Simulation summary

crystal; space group; system; theory; remark; result
Hf2MoSi2Ta; Pmc2_1; -; SevenNet-l3i5 (machine-learned potential); -; mean atomic volume 17 Å^3/atom
GeMn2; -; (10-10)-oriented film, about 14 Å thick, with titanium in place of the outermost manganese; r²SCAN; doubtful; WF 3.7 eV